Simulation summary

the reaction Ir(EtCp)(cod)* → Ir(cyclo[C(CH2CH2)CHCHCHCH])(cod)* + H* on Ir(100), cod: 1,5-cyclooctadiene by harmonic transition-state theory on rev-vdW-DF2 (remark: this method missed its lab check on barriers; an adsorbate's ring lies on the surface, and has nearly left its metal) -> log10(k_rev/s⁻¹) at 300 °C, per site at unit coverages -19.7
reaction MoCp2Cl2* + Si(CH3)3* → MoCp2Cl* + SiCl(CH3)3* on Mo(110) by harmonic transition-state theory on optB88-vdW//rev-vdW-DF2 (remark: the same calculation in rev-vdW-DF2 missed its lab check on barriers; an adsorbate's ring lies on the surface, and has nearly left its metal; the barrier may be far too high, as the path may not begin at the reactant's lowest pose) -> log10(k_rev/s⁻¹) at 300 °C, per site at unit coverages -26.6